DFT results

crystal  method  vertical distance across the interface [Å]
Pb(111) bonded to rutile-type MgF₂(110)  r2SCAN+rVV10  2.60
Cr(110) bonded to ZrO₂(001) (baddeleyite type)  r2SCAN+rVV10  1.48
Hf(0001) on ThO2(110) (fluorite structure)  r2SCAN+rVV10  2.25
Ti(0001) bonded to A-type sesquioxide-type La₂O₃(0001)  r2SCAN+rVV10  1.19
Ta(110) bonded to ZrO₂(001) (baddeleyite type)  r2SCAN+rVV10  1.38
Sb(0001) bonded to wurtzite-type ZnO(10−10)  r2SCAN+rVV10  2.34
Ag(111) on LiYF4(112) (scheelite structure)  r2SCAN+rVV10  2.43
Ni(001) on SnO2(100) (rutile structure)  r2SCAN+rVV10  1.34